## HfPd2Cu in P4/mmm
PET-OMat-S (machine-learned potential) results
lowest optical phonon at the zone centre (negative if imaginary): 108.4 cm⁻¹

## BaAgF$_5$ (barium silver fluoride) in P$\bar{1}$
PBEsol results
lowest optical phonon at the zone centre (negative if imaginary): 54.19 cm⁻¹

## TiCrAlC (titanium chromium aluminum carbide) in P$\bar{6}$m2
PBEsol results
lowest optical phonon at the zone centre (negative if imaginary): 100.9 cm⁻¹

## K$_3$Cl$_2$I in P$\bar{3}$m1
MACE-MPA-0+D3(BJ) (machine-learned potential) results
lowest optical phonon at the zone centre (negative if imaginary): 56.10 cm⁻¹

## MnNiF6 in R-3
PBEsol results
lowest optical phonon at the zone centre (negative if imaginary): 127.5 cm⁻¹

## Ge5S2Se2Te in Cm
PBEsol results
lowest optical phonon at the zone centre (negative if imaginary): 43.24 cm⁻¹

## Mg3Zn2Sn in P4/mmm
PBEsol results
lowest optical phonon at the zone centre (negative if imaginary): 53.22 cm⁻¹

## Pd5Zn2Al in I4/mmm
PET-OMat-S (machine-learned potential) results
lowest optical phonon at the zone centre (negative if imaginary): 96.72 cm⁻¹

## PtBiS (platinum bismuth sulfide) in P2$_1$3
PBEsol results
lowest optical phonon at the zone centre (negative if imaginary): 52.27 cm⁻¹

## BaScCuTe$_3$ (barium scandium copper telluride) in P2$_1$/m
SevenNet-l3i5+D3(BJ) (machine-learned potential) results
lowest optical phonon at the zone centre (negative if imaginary): 26.20 cm⁻¹

## intermetallic MgLa$_2$Pt$_2$Al$_3$ in Cm
PET-MAD-S 1.6 (machine-learned potential) results
lowest optical phonon at the zone centre (negative if imaginary): 67.14 cm⁻¹

## Mg5Ag4Cu in P4/mmm
PET-OMat-S (machine-learned potential) results
lowest optical phonon at the zone centre (negative if imaginary): 52.78 cm⁻¹

## CuInSn in P42/mmc
MACE-MPA-0 (machine-learned potential) results
lowest optical phonon at the zone centre (negative if imaginary): 48.97 cm⁻¹

## intermetallic Hf$_2$PdCu in P4/mmm
PET-MAD-S 1.6 (machine-learned potential) results
lowest optical phonon at the zone centre (negative if imaginary): 72.42 cm⁻¹

## Pb$_2$Sn$_2$SeTe$_3$ in C2/m
PET-MAD-S 1.6 (machine-learned potential) results
lowest optical phonon at the zone centre (negative if imaginary): -31.31 cm⁻¹

## CsZnI$_3$ (cesium zinc iodide) in C2/m
PBEsol results
lowest optical phonon at the zone centre (negative if imaginary): 16.69 cm⁻¹
mean electronic relative permittivity: 3.761
long-wavelength refractive index (mean over directions): 1.939

## CaRuRhC2 in I-4m2
PET-OMAD-S (machine-learned potential) results
lowest optical phonon at the zone centre (negative if imaginary): 77.91 cm⁻¹

## HfZr2MoC4 in R3m
MACE-MPA-0 (machine-learned potential) results
lowest optical phonon at the zone centre (negative if imaginary): 74.74 cm⁻¹

## Pb$_4$Cd$_2$Se$_5$Te in P$\bar{3}$m1
PBEsol results
lowest optical phonon at the zone centre (negative if imaginary): 28.77 cm⁻¹

## La$_2$Ir$_2$Pt$_2$P$_3$ (lanthanum iridium platinum phosphide) in I$\bar{4}$m2
PBEsol results
lowest optical phonon at the zone centre (negative if imaginary): 73.68 cm⁻¹

## intermetallic Mg$_2$Au$_4$CuSn in R$\bar{3}$m
PBEsol results
lowest optical phonon at the zone centre (negative if imaginary): 45.49 cm⁻¹

## Hf2MoPtSi2 in Pmc21
MACE-MPA-0 (machine-learned potential) results
lowest optical phonon at the zone centre (negative if imaginary): 80.29 cm⁻¹

## intermetallic Ag$_9$Cu in P4/m
EAM (force field) results
lowest optical phonon at the zone centre (negative if imaginary): 78.26 cm⁻¹

## Ta$_2$V$_2$CN$_3$ in P3m1
PBEsol results
lowest optical phonon at the zone centre (negative if imaginary): 39.44 cm⁻¹

## TiAgCuAl in P4mm
EAM (force field) results
lowest optical phonon at the zone centre (negative if imaginary): 106.5 cm⁻¹

## CsKCd2P2 in P-3m1
PBEsol results
lowest optical phonon at the zone centre (negative if imaginary): 44.24 cm⁻¹

## BaOsF$_6$ (barium osmium fluoride) in R$\bar{3}$
PBEsol results
lowest optical phonon at the zone centre (negative if imaginary): 56.31 cm⁻¹

## Pd$_8$Si$_2$S in C2/m
PBEsol results
lowest optical phonon at the zone centre (negative if imaginary): 59.89 cm⁻¹

## intermetallic MgPd$_2$Cu in Fm$\bar{3}$m
MACE-MPA-0 (machine-learned potential) results
lowest optical phonon at the zone centre (negative if imaginary): 125.7 cm⁻¹

## Hf$_2$CN$_4$ in P$\bar{3}$m1
PBEsol results
lowest optical phonon at the zone centre (negative if imaginary): 113.7 cm⁻¹

## Ti4Nb4Ir in I4/mmm
PBEsol results
lowest optical phonon at the zone centre (negative if imaginary): 80.41 cm⁻¹

## Hg2Zn3Te5 in R3m
PET-OMAD-S (machine-learned potential) results
lowest optical phonon at the zone centre (negative if imaginary): 17.80 cm⁻¹